DFT results

Ge2C (P21), neutral vacancy on the C sublattice (site 2 of 2), calculated in a cell of 24 atoms; DFT (r2SCAN); near-Fermi-level density of states (DOS, window half-width ≈ 0.4 eV) 0.174 states/eV per atom
Co2AuS4 (I41/amd), substitutional Mn on the Co site, substitution level 1/8; DFT-PBEsol; near-Fermi-level density of states (DOS, window half-width ≈ 0.4 eV) 0.452 states/eV per atom; spin polarisation near the Fermi level -3.61 %; M_tot per cell 2.418 μB; highest spin moment of any atom 2.456 μB
Mg3La3Au2In (P31m), Zn substituting for Mg, 1 in 9; vdW-DF3-opt2; near-Fermi-level density of states (DOS, window half-width ≈ 0.4 eV) 0.762 states/eV per atom
V3W (Immm); DFT (r2SCAN); near-Fermi-level density of states (DOS, window half-width ≈ 0.4 eV) 1.261 states/eV per atom
HfZrPtTe6 (P3m1); rVV10; near-Fermi-level density of states (DOS, window half-width ≈ 0.4 eV) 0.312 states/eV per atom
Pd18TlIn26 (R3m); hybrid DFT (HSE06); near-Fermi-level density of states (DOS, window half-width ≈ 0.4 eV) 0.225 states/eV per atom
RhPd2In4 (I4/mmm), neutral Rh vacancy, 28-atom cell; DFT (r2SCAN); near-Fermi-level density of states (DOS, window half-width ≈ 0.4 eV) 0.415 states/eV per atom
Li2PtAl (F-43m); DFT-PBEsol (remark: doubtful); near-Fermi-level density of states (DOS, window half-width ≈ 0.4 eV) 0.347 states/eV per atom
LaAuIn5 (P4/mmm), neutral In-on-La antisite defect, calculated in a cell of 28 atoms; r2SCAN+SOC; near-Fermi-level density of states (DOS, window half-width ≈ 0.4 eV) 0.421 states/eV per atom
TaSi2 (P3212), substitutional Au on the Si site, substitution level 1/18; DFT (r2SCAN); near-Fermi-level density of states (DOS, window half-width ≈ 0.4 eV) 0.265 states/eV per atom
CsF2 (I4/mmm); DFT-PBEsol; near-Fermi-level density of states (DOS, window half-width ≈ 0.4 eV) 0.486 states/eV per atom
FePt4Ni4 (I4/mmm); DFT-PBEsol; near-Fermi-level density of states (DOS, window half-width ≈ 0.4 eV) 1.067 states/eV per atom; spin polarisation near the Fermi level -26.29 %; highest spin moment of any atom 3.010 μB